Computed values

tetragonal Sc<sub>2</sub>CdGa<sub>2</sub> [P4/mbm, no. 127] by SevenNet-l3i5 (machine-learned potential) → bulk modulus K 79 GPa
tetragonal Pd<sub>9</sub>CuSn<sub>2</sub> [P4/mmm, no. 123] by PET-OMat-S (machine-learned potential) → bulk modulus K 147 GPa
triclinic Cs<sub>2</sub>Ag<sub>2</sub>ZrSe<sub>4</sub> [P1, no. 1] by PET-MAD-S 1.6+D3(BJ) (machine-learned potential) → bulk modulus K 19 GPa
monoclinic Mo<sub>3</sub>SSe<sub>5</sub> [Cm, no. 8] by MACE-MPA-0+D3(BJ) (machine-learned potential) → bulk modulus K 59 GPa
cubic ZrPd<sub>3</sub> [Pm-3m, no. 221] by rev-vdW-DF2 → bulk modulus K 185 GPa
tetragonal La<sub>2</sub>Ni<sub>2</sub>SnSiN<sub>2</sub> [P4mm, no. 99] by r2SCAN meta-GGA → bulk modulus K 127 GPa
monoclinic IrPt<sub>2</sub>Al<sub>4</sub> [C2/m, no. 12] by PET-OMAD-S (machine-learned potential) → bulk modulus K 136 GPa
tetragonal Mg<sub>3</sub>Lu<sub>4</sub>Al [P4/mmm, no. 123], same cell size and shape as Mg<sub>3</sub>Sc<sub>4</sub>Al by DFT (PBEsol) → bulk modulus K 72 GPa